{"compound": "Ru2Si", "space_group": "Pnma", "system": "jump of one host Ru atom into a neighboring Ru vacancy, 2.76 Å jump with fractional vector -0.18, -0.5, -0.22, from the 4c Ru site whose nearest neighbor is Si at 2.45 Å to the 4c Ru site whose nearest neighbor is Si at 2.44 Å", "method": "PBEsol + a wind-force scattering model", "remark": "the same calculation in r2SCAN missed its lab check; its sign is often wrong in transition metals", "electron-wind parameter K = ρZ_wind for I ∥ jump vector, counted negative when the wind drives the atom along the electron flow [μΩ-cm]": 40}
{"compound": "sphalerite ZnSe", "system": "Si interstitial", "method": "DFT-r2SCAN", "remark": "the guest may have taken a host atom's site", "dNN(Si–Se) at q = +4 [Å]": 2.30}
{"compound": "vacancy-compensated Sm-doped Pca2₁ ZrO2, Sm on 6.25% of cation sites and vacancies on 1.56% of O sites", "system": "stress-free, Zr30Sm2O63 SQS supercell, one configuration", "method": "DFT-HSE06", "mean static dielectric constant at fixed strain": 25.5, "low-frequency dielectric constant along [100], the long axis, at constant strain": 21.3, "strain-clamped static dielectric constant εbb": 26.8, "low-frequency dielectric constant along [001], the polar axis, at constant strain": 28.4}
{"compound": "low quartz (SiO2)", "system": "Ga on the Si site neighboring a H interstitial, charge -1, spin 1/2, about C1 symmetry, nucleus: O with 1 Si at 1.57 Å and 1 Ga at 1.82 Å, 1.82 Å from the atom with the most spin", "method": "DFT-HSE06", "remark": "this charge is never the stable one", "a_iso(¹⁷O) [MHz]": -93.7, "¹⁷O axial hyperfine parameter b with A∥ = a + 2b [MHz]": -10.3, "electric quadrupole interaction constant eQV_zz/h of O-17 [MHz]": -4.82, "electric field gradient asymmetry parameter": 0.27, "Voronoi spin population of the atom [electrons]": 0.072, "s-projected spin magnetization within the atom's PAW sphere [electrons]": 0.011}
{"compound": "beta-Ga2O3", "system": "O self-interstitial neighboring an O self-interstitial, charge -1, spin 1/2, about Ci symmetry, nucleus: Ga with 6 O at 1.93 to 2.13 Å, 2.6 Å from the atom with the most spin, mean of 2 alike", "method": "DFT-HSE06", "remark": "this charge is never the stable one; the isotropic part lacks core polarization", "isotropic hf interaction constant a of ⁶⁹Ga [MHz]": -4.48, "⁶⁹Ga anisotropic hyperfine parameter b (A∥ = a + 2b) [MHz]": 0.87}
{"compound": "rutile SnO2", "space_group": "P42/mnm", "system": "Ru on Sn's site, in its lowest form at each charge", "method": "DD-r2SCAN", "remark": "the supercell may bias an open shell's anisotropy; not checked against measurements", "strain derivative of the defect formation energy, dE_f/dε, for biaxial tension in the (001) plane, q = +1, EF at the VBM [meV/%]": 84, "slope of defect formation energy vs. tensile strain, uniaxial stress along [100], charge +1, Fermi level at the valence band edge [meV/%]": 17}
{"compound": "adsorbed cyclo-C(CH3)CH2CH2CH2CH2 on the (111) surface of iridium", "method": "rev-vdW-DF2", "q_Bader(ads) [e]": -0.01, "Δφ on adsorption at 1.03 nm² per adsorbate [eV]": -0.95, "wavenumber of the stiffest harmonic adsorbate mode [1/cm]": 2994}
{"compound": "delta-TiN", "system": "migration of the O interstitial, path: the lowest for long-range travel", "method": "RPBE", "remark": "not checked against measurements", "minimum eigenvalue of ΔPij = Pij(saddle) − ⟨Pij(ground state)⟩, averaged over orientations, P being the elastic dipole tensor (positive for expansion) [eV]": -0.7, "intermediate principal value of the saddle-point elastic dipole tensor relative to the orientation-averaged ground state (positive = expansive) [eV]": -0.7, "largest principal value of the saddle-point elastic dipole tensor relative to the orientationally averaged ground-state dipole tensor (positive for lattice expansion) [eV]": 5.6}
{"compound": "Ca and Zr co-doped wurtzite GaN (4.17% and 4.17% of cation sites, respectively)", "system": "stress-free, Ga44Ca2Zr2N48 SQS supercell, one configuration", "method": "r2SCAN+rVV10", "mean in-plane Born effective charge of Ga (plane normal to c) [e]": 2.66, "average Born effective charge of Ga, ∥ c [e]": 2.79, "mean in-plane Born effective charge of Ca (plane normal to c) [e]": 2.17, "average Born effective charge of Ca, ∥ c [e]": 2.30, "mean in-plane Born effective charge of Zr (plane normal to c) [e]": 3.75, "average Born effective charge of Zr, ∥ c [e]": 4.28}
{"compound": "D023 Al3Zr", "space_group": "I4/mmm", "system": "top-surface normal (101), J ∥ [010], single crystal, specularity parameter 0, D0_23 type", "method": "r2SCAN + a Boltzmann size-effect model", "remark": "not checked against measurements; its bulk resistivity comes from a calculation that missed its lab check", "resistivity at 295 K for a film thickness of 5 nm [μΩ-cm]": 23.3, "resistivity at 295 K for a film thickness of 10 nm [μΩ-cm]": 16.4, "resistivity at 295 K for a film thickness of 20 nm [μΩ-cm]": 12.5}
{"compound": "C", "space_group": "Fd-3m", "system": "Si_C at the ISF on the (111) plane, charge state 0", "method": "HSE06 on r2SCAN geometries (VASP)", "remark": "not checked against measurements", "ΔE_seg (site adjacent to the fault plane, nearest position, negative = segregation favored) [eV]": -0.389}
{"compound": "amorphous indium-zinc oxide (1:5 In:Zn)", "system": "O atom (bonded to 4 Zn; 3.54 Å from the defect) at interstitial H (charge +1; as a hydroxyl; nearest metals Zn at 2.4 Å, Zn at 2.4 Å, Zn at 2.4 Å, Zn at 2.5 Å and Zn at 2.5 Å)", "method": "LAK on r2SCAN geometries", "remark": "such values missed their lab check; a learned potential made the glass", "¹⁷O C_Q [MHz]": -1.41}